First-principles data

Crystal & Symmetry & Case & Method & Remark & Result \\
\hline
alpha-Al2O3 & R-3c & Ir on Al's site, charge -1, spin 1/2, about C1 symmetry, nucleus: O with 3 Al at 1.83 to 2.00 Å and 1 Ir at 2.08 Å, 2.08 Å from the atom with the most spin & r2SCAN on HSE06 geometries & - & oxygen-17 quadrupole coupling constant (QCC) 2.81 MHz; spin density integrated over the atom's Voronoi cell 0.007 electrons \\
monoclinic HfO2 & P21/c & Mg on Hf's site next to interstitial Li, charge 0, spin 1/2, about C1 symmetry, nucleus: O with 1 Li at 2.01 Å, 2 Hf at 2.03 to 2.13 Å and 1 Mg at 2.07 Å, 2.68 Å from the atom with the most spin & DD-PBE0 on HSE06 geometries & this charge is never the stable one; the sign means little, as η is near 1 & oxygen-17 quadrupole coupling constant (QCC) -0.93 MHz \\